DFT (r2SCAN) run on Zr4ZnO2 (Cmcm) finished: Vzz(Zn) = 2.01 ×10²¹ V/m², (Vxx − Vyy)/Vzz at the Zn site = 0.12, magnitude of e²qQ/h at the Zn site = 5.92 MHz, Zn NQR frequency ν_NQR (highest line) = 1.77 MHz, Vzz(O) = 2.02 ×10²¹ V/m², (Vxx − Vyy)/Vzz at the O site = 0.59